First-principles data

Formula  Space group  System  Method  Remark  Result
Mo  Im-3m  free-standing 1.1 nm thick (100) film, 7 atomic layers, with 10.1 H atoms/nm² adsorbed in an ordered layer on the top face, 300 K, current along [001]  DFT-r2SCAN  not checked against measurements  ballistic conductance per unit width at E − EF = -0.2 eV 11.2 G₀/nm; ballistic conductance per unit width at E − EF = -0.1 eV 11.6 G₀/nm; ballistic conductance per unit width at E − EF = +0.1 eV 13.0 G₀/nm; ballistic conductance per unit width at E − EF = +0.2 eV 12.9 G₀/nm
cubic Al3Sc (scandium trialuminide)  Pm-3m, No. 221  freestanding (100) thin film (t = 1.02 nm), 5-atomic-layer slab, Al termination on both surfaces, 300 K, current ∥ [010]  PBEsol on rescaled r2SCAN geometries  not checked against measurements  ballistic conductance per unit width at E − EF = -0.2 eV 6.83 G₀/nm; ballistic conductance per unit width at E − EF = -0.1 eV 5.92 G₀/nm; ballistic conductance per unit width at E − EF = +0.1 eV 8.28 G₀/nm; ballistic conductance per unit width at E − EF = +0.2 eV 8.76 G₀/nm
tetragonal CuAl2 (copper dialuminide)  I4/mcm, No. 140  freestanding (110) thin film (t = 3.96 nm), 37-layer slab, Al-terminated on both sides, outermost Al–Al interlayer spacing 1.35 Å before relaxation, transport along [1-1-1] at 300 K  PBEsol on rescaled r2SCAN geometries  not checked against measurements  ballistic conductance per unit width at E − EF = -0.2 eV 39.6 G₀/nm; ballistic conductance per unit width at E − EF = -0.1 eV 39.7 G₀/nm; ballistic conductance per unit width at E − EF = +0.1 eV 41.4 G₀/nm; ballistic conductance per unit width at E − EF = +0.2 eV 39.9 G₀/nm
cubic NiAl (nickel monoaluminide)  Pm-3m, No. 221  freestanding (100) thin film (t = 0.72 nm), conduction along [010] at 300 K, ordered array of 6.1 chlorine adatoms per nm² on the upper face of 5 atomic layers ending in aluminum on both sides  RPBE on rescaled r2SCAN geometries  not checked against measurements  ballistic conductance per unit width at E − EF = -0.2 eV 8.92 G₀/nm; ballistic conductance per unit width at E − EF = -0.1 eV 8.50 G₀/nm; ballistic conductance per unit width at E − EF = +0.1 eV 8.03 G₀/nm; ballistic conductance per unit width at E − EF = +0.2 eV 8.65 G₀/nm
Cu  Fm-3m  free-standing 3.04 nm thick (100) film, 17 atomic layers, 300 K, current along [011]  PBEsol on rescaled r2SCAN geometries  not checked against measurements  ballistic conductance per unit width at E − EF = -0.2 eV 43.9 G₀/nm; ballistic conductance per unit width at E − EF = -0.1 eV 45.1 G₀/nm; ballistic conductance per unit width at E − EF = +0.1 eV 46.8 G₀/nm; ballistic conductance per unit width at E − EF = +0.2 eV 47.0 G₀/nm
cubic IrAl  Pm-3m, No. 221  freestanding (110) thin film (t = 1.91 nm), number of atomic layers: 9, T: 300 K, transport axis: [1-10]  PBEsol on rescaled r2SCAN geometries  not checked against measurements  ballistic conductance per unit width at E − EF = -0.2 eV 7.26 G₀/nm; ballistic conductance per unit width at E − EF = -0.1 eV 7.10 G₀/nm; ballistic conductance per unit width at E − EF = +0.1 eV 7.18 G₀/nm; ballistic conductance per unit width at E − EF = +0.2 eV 7.62 G₀/nm
tetragonal MoSi2 (moly disilicide)  I4/mmm, No. 139  freestanding (001) thin film (t = 0.39 nm), atomic layers: 3, termination: Si on Mo (both faces), unrelaxed first interlayer spacing: 1.29 Å, temperature: 300 K, current direction: [110]  PBEsol on rescaled r2SCAN geometries  not checked against measurements; the relaxation wasn't fully converged; functionals differ widely on its moments  ballistic conductance per unit width at E − EF = -0.2 eV 6.83 G₀/nm; ballistic conductance per unit width at E − EF = -0.1 eV 7.19 G₀/nm; ballistic conductance per unit width at E − EF = +0.1 eV 7.77 G₀/nm; ballistic conductance per unit width at E − EF = +0.2 eV 6.79 G₀/nm
NiSi2  Fm-3m  free-standing 0.93 nm thick (111) film, 9 atomic layers, both faces Si-terminated and cut 0.78 Å above the next Ni layer, 300 K, current along [10-1]  PBEsol on rescaled r2SCAN geometries  not checked against measurements  ballistic conductance per unit width at E − EF = -0.2 eV 5.32 G₀/nm; ballistic conductance per unit width at E − EF = -0.1 eV 5.51 G₀/nm; ballistic conductance per unit width at E − EF = +0.1 eV 9.49 G₀/nm; ballistic conductance per unit width at E − EF = +0.2 eV 9.83 G₀/nm
TiN  Fm-3m  free-standing 1.8 nm thick (110) film, 12 atomic layers, 300 K, current along [001]  DFT-r2SCAN  not checked against measurements; magnetic here, unlike the bulk, perhaps spuriously; functionals differ widely on its moments  ballistic conductance per unit width at E − EF = -0.2 eV 21.1 G₀/nm; ballistic conductance per unit width at E − EF = -0.1 eV 21.8 G₀/nm; ballistic conductance per unit width at E − EF = +0.1 eV 23.5 G₀/nm; ballistic conductance per unit width at E − EF = +0.2 eV 24.3 G₀/nm
MoP  P-6m2  free-standing 0.48 nm thick (0001) film, 3 atomic layers, both faces P-terminated, 300 K, current along [1-100]  PBEsol + non-self-consistent spin-orbit coupling on rescaled r2SCAN geometries  not checked against measurements; a lower magnetic state may have been missed  ballistic conductance per unit width at E − EF = -0.2 eV 7.81 G₀/nm; ballistic conductance per unit width at E − EF = -0.1 eV 7.26 G₀/nm; ballistic conductance per unit width at E − EF = +0.1 eV 7.84 G₀/nm; ballistic conductance per unit width at E − EF = +0.2 eV 7.29 G₀/nm
hexagonal TaSi2 (tantalum disilicide)  P6_222, No. 180  freestanding (0001) thin film (t = 0.44 nm), number of atomic layers: 2, T: 300 K, transport axis: [11-20]  PBEsol + non-self-consistent spin-orbit coupling on rescaled r2SCAN geometries  not checked against measurements  conductance per unit width in the ballistic limit 3.64 G₀/nm; ballistic electrical conductance divided by cross-section area 0.647 ×10¹⁵ S/m²; area-normalized ballistic conductance relative to bulk 1.74; electrical conductivity normalized to the bulk value for the same constant relaxation time 2.04
cubic RhAl (rhodium aluminide)  Pm-3m, No. 221  freestanding (110) thin film (t = 0.63 nm), number of atomic layers: 3, T: 300 K, transport axis: [001]  DFT-r2SCAN  not checked against measurements  conductance per unit width in the ballistic limit 6.77 G₀/nm; ballistic electrical conductance divided by cross-section area 0.830 ×10¹⁵ S/m²; area-normalized ballistic conductance relative to bulk 1.77; electrical conductivity normalized to the bulk value for the same constant relaxation time 1.35
Ir  Fm-3m  free-standing 0.68 nm thick (110) film, 5 atomic layers, with 9.5 O atoms/nm² adsorbed in an ordered layer on the top face, 300 K, current along [001]  PBEsol on rescaled r2SCAN geometries  not checked against measurements  ballistic conductance per unit width at E − EF = -0.2 eV 9.33 G₀/nm; ballistic conductance per unit width at E − EF = -0.1 eV 7.44 G₀/nm; ballistic conductance per unit width at E − EF = +0.1 eV 8.13 G₀/nm; ballistic conductance per unit width at E − EF = +0.2 eV 11.2 G₀/nm
Ag  Fm-3m  free-standing 1.74 nm thick (110) film, 12 atomic layers, 300 K, current along [001]  DFT-r2SCAN  not checked against measurements  conductance per unit width in the ballistic limit 17.4 G₀/nm; ballistic electrical conductance divided by cross-section area 0.776 ×10¹⁵ S/m²; area-normalized ballistic conductance relative to bulk 0.906; electrical conductivity normalized to the bulk value for the same constant relaxation time 0.752
cubic RuAl (ruthenium monoaluminide)  Pm-3m, No. 221  freestanding (111) thin film (t = 0.78 nm), conduction along [10-1] at 300 K, ordered array of 6.5 hydrogen adatoms per nm² on the upper face of 9 atomic layers ending in aluminum on both sides  DFT-r2SCAN  not checked against measurements  conductance per unit width in the ballistic limit 5.79 G₀/nm; ballistic electrical conductance divided by cross-section area 0.579 ×10¹⁵ S/m²; area-normalized ballistic conductance relative to bulk 0.425; electrical conductivity normalized to the bulk value for the same constant relaxation time 0.279; ballistic conductance relative to the clean film along the same crystal direction 1.17
Pt  Fm-3m  free-standing 0.45 nm thick (111) film, 2 atomic layers, 300 K, current along [10-1]  RPBE on rescaled PBEsol geometries  not checked against measurements  ballistic conductance per unit width at E − EF = -0.2 eV 11.3 G₀/nm; ballistic conductance per unit width at E − EF = -0.1 eV 12.0 G₀/nm; ballistic conductance per unit width at E − EF = +0.1 eV 11.2 G₀/nm; ballistic conductance per unit width at E − EF = +0.2 eV 8.95 G₀/nm
cubic Mo3Si (trimolybdenum silicide)  Pm-3n, No. 223  freestanding (111) thin film (t = 0.46 nm), 7-atomic-layer slab, Si termination on both surfaces, 300 K, current ∥ [10-1]  RPBE on rescaled r2SCAN geometries  not checked against measurements  conductance per unit width in the ballistic limit 1.78 G₀/nm; ballistic electrical conductance divided by cross-section area 0.299 ×10¹⁵ S/m²; area-normalized ballistic conductance relative to bulk 0.392; electrical conductivity normalized to the bulk value for the same constant relaxation time 0.101
hexagonal Ru (elemental ruthenium)  P6_3/mmc, No. 194  freestanding (0001) thin film (t = 0.64 nm), 3-atomic-layer slab, ordered Cl adsorption on the top side at a coverage of 7.9 × 10¹⁴ atoms/cm², conduction along [1-100] at 300 K  DFT-r2SCAN  not checked against measurements; the adsorbed atoms are so close that they probably repel and overlap  conductance per unit width in the ballistic limit 11.9 G₀/nm; ballistic electrical conductance divided by cross-section area 1.44 ×10¹⁵ S/m²; area-normalized ballistic conductance relative to bulk 1.02; electrical conductivity normalized to the bulk value for the same constant relaxation time 0.879; ballistic conductance relative to the clean film along the same crystal direction 0.903
cubic W (wolfram)  Im-3m, No. 229  freestanding (100) thin film (t = 0.48 nm), number of atomic layers: 3, T: 300 K, transport axis: [001]  PBEsol + non-self-consistent spin-orbit coupling on rescaled r2SCAN geometries  not checked against measurements; functionals differ widely on its moments; run without spin, though it may be magnetic  ballistic conductance per unit width at E − EF = -0.2 eV 8.76 G₀/nm; ballistic conductance per unit width at E − EF = -0.1 eV 9.00 G₀/nm; ballistic conductance per unit width at E − EF = +0.1 eV 9.72 G₀/nm; ballistic conductance per unit width at E − EF = +0.2 eV 9.67 G₀/nm
cubic CoSi2 (cobalt disilicide)  Fm-3m, No. 225  freestanding (110) thin film (t = 1.13 nm), 6-atomic-layer slab, ordered F adsorption on the top side at a coverage of 5 × 10¹⁴ atoms/cm², conduction along [001] at 300 K  PBEsol on rescaled r2SCAN geometries  not checked against measurements  conductance per unit width in the ballistic limit 5.82 G₀/nm; ballistic electrical conductance divided by cross-section area 0.400 ×10¹⁵ S/m²; area-normalized ballistic conductance relative to bulk 0.496; electrical conductivity normalized to the bulk value for the same constant relaxation time 0.195; ballistic conductance relative to the clean film along the same crystal direction 1.05
tetragonal NbAs (niobium monoarsenide)  I4_1md, No. 109  freestanding (001) thin film (t = 1.18 nm), non-symmetric slab, 8 layers of atoms, niobium-terminated upper face decorated with ordered chlorine adatoms (8.3 nm⁻²), at 300 K, current parallel to the more resistive <100> axis in the film plane  PBEsol on rescaled r2SCAN geometries  not checked against measurements  conductance per unit width in the ballistic limit 3.94 G₀/nm; ballistic electrical conductance divided by cross-section area 0.261 ×10¹⁵ S/m²; area-normalized ballistic conductance relative to bulk 4.81; electrical conductivity normalized to the bulk value for the same constant relaxation time 2.93; ballistic conductance relative to the clean film along the same crystal direction 0.714
WC  P-6m2  free-standing 1.75 nm thick (11-20) film, 12 atomic layers, 300 K, current along [0001]  PBEsol + non-self-consistent spin-orbit coupling on rescaled r2SCAN geometries  not checked against measurements; functionals differ widely on its moments  ballistic conductance per unit width at E − EF = -0.2 eV 6.98 G₀/nm; ballistic conductance per unit width at E − EF = -0.1 eV 7.36 G₀/nm; ballistic conductance per unit width at E − EF = +0.1 eV 9.50 G₀/nm; ballistic conductance per unit width at E − EF = +0.2 eV 9.98 G₀/nm
cubic Co (cobalt metal)  Fm-3m, No. 225  freestanding (111) thin film (t = 0.2 nm), 1 monolayer, 300 K, transport along [1-21]  r2SCAN on rescaled PBEsol geometries  not checked against measurements  ballistic conductance per unit width at E − EF = -0.2 eV 6.28 G₀/nm; ballistic conductance per unit width at E − EF = -0.1 eV 6.34 G₀/nm; ballistic conductance per unit width at E − EF = +0.1 eV 5.55 G₀/nm; ballistic conductance per unit width at E − EF = +0.2 eV 5.45 G₀/nm
tetragonal WSi2 (tungsten silicide)  I4/mmm, No. 139  freestanding (110) thin film (t = 1.36 nm), number of atomic layers: 6, T: 300 K, transport axis: [1-10]  DFT-r2SCAN  not checked against measurements  ballistic conductance per unit width at E − EF = -0.2 eV 6.61 G₀/nm; ballistic conductance per unit width at E − EF = -0.1 eV 6.74 G₀/nm; ballistic conductance per unit width at E − EF = +0.1 eV 7.26 G₀/nm; ballistic conductance per unit width at E − EF = +0.2 eV 7.26 G₀/nm